Calculated properties

Compound; Case; Method; Remark; Result
LaZn₄/AlN(0001̄) interface; -; r²SCAN with HSE06 band edges; this method failed its lab check; "electron barrier 2.97 eV; hole barrier 2.64 eV"
SiO₂(amorphous)/HfO₂(largely crystalline) with a layer of 50% Cs–50% Hg mixed oxide; -; r²SCAN with HSE06's opening; a learned potential made the glass; calculated slab gap 3.012 eV
Si₃Ge(110) [diamond structure (100)]/Ge(100) junction, fit 2; -; r²SCAN+rVV10; -; "work of separation 2.75 J/m²; shortest distance across 2.41 Å; interface dipole 0.03 eV"
O_i at the CoSi₂(001)/Si(001) interface, 7-fold model; 0.84 x 10^14 cm^-2; r²SCAN; "another sort of site lies lower; the contact is strongly strained; an idealized interface; this method failed its lab check"; "segregation energy (from the interior of Si) -0.24 eV; segregation energy (from the interior of CoSi2) -1.47 eV"